Calculations on monoclinic ordered AuSe$_{0.5}$S$_{0.5}$ [Cm] with r²SCAN+rVV10 yield an in-plane electron effective mass of 0.24 m_0, an electron DOS effective mass of 0.82 m_0, a conduction-band effective DOS at 300 K of 1.9e+19 per cm³, an energy distance from the lowest conduction band to the next of 3.26 eV, a hole effective mass of 0.54 m_0 and an effective mass of holes within the layers of 0.61 m_0. Calculations on PbZnP2O7 [P21/c] with r2SCAN yield an average Bader volume of Pb of 20.9 Å^3, an average Bader volume of Zn of 10.0 Å^3, an average Bader volume of P of 2.8 Å^3 and an average Bader volume of O of 15.0 Å^3. Calculations on Zr4NSe5 [C2/m] with r2SCAN yield an abs. cross section per particle volume (small sphere in water, 400–700 nm) of 18 μm²/μm³ and an abs. cross section per particle volume (small sphere in water, 700–1350 nm) of 4.9 μm²/μm³. Calculations on hexagonal CaAgSn [P$\bar{6}$m2] with r2SCAN yield a K$_{0}$ of 53 GPa. With r2SCAN, we obtain for tetragonal CaAgAsO$_{4}$ [I$\bar{4}$] an electron effective mass in the ab plane of 0.51 m_0 and a m$_{e}$*[001] of 0.50 m_0. With r2SCAN, we obtain for rhombohedral ZrRh$_{4}$Zn$_{3}$ [R$\bar{3}$m] an Im ε$_{inter}$ at ħω = 3 eV of 16 and an Im ε$_{inter}$ at ħω = 5 eV of 8.6. With r2SCAN, we obtain for monoclinic Y$_{2}$AgAu$_{6}$ [C2/m] a plasma frequency of 4.39 eV, a r.m.s. Fermi speed of 5.72 ×10⁵ m/s, a product of resistivity and mean free path of 16.3 ×10⁻¹⁶ Ω m², a lowest free-carrier plasma energy of 3.58 eV, a largest principal value of ω$_{p}$ of 5.19 eV and a ρλ product along the best axis of 12.1 ×10⁻¹⁶ Ω m². With r²SCAN+rVV10, we obtain for C13H10N2O6S [P-1] a volume of 10 Å^3/atom.